Simulation summary

[PBEsol] Cu in Fm-3m, adsorbed atomic Se on the (111) surface, unreconstructed, with the B step (close-packed, with a triangular microfacet), on the vicinal (332) surface with terraces 11.7 Å wide, one Se per 7.6 Å of step, with Se at the step, bonded to 2 Cu of the step's edge, 1 Cu of the step's foot and 2 Cu of the terrace: z − z(unrelaxed step edge) = -0.05 Å, signed horizontal distance from the ideal, unrelaxed step edge (downhill positive) = 2.04 Å, shortest Se-Cu interatomic distance = 2.43 Å
[PBEsol] Ru in P63/mmc, adsorbed atomic C on the (0001) surface, unreconstructed, with the B step (close-packed, with a triangular microfacet), on the vicinal (01-19) surface with terraces 10.5 Å wide on average, between A and B steps in turn, one C per 8.1 Å of step, with C at the step, in an hcp hollow, bonded to 2 Ru of the terrace and 1 Ru of the step's foot: z − z(unrelaxed step edge) = -1.04 Å, signed horizontal distance from the ideal, unrelaxed step edge (downhill positive) = 2.34 Å, shortest C-Ru interatomic distance = 1.94 Å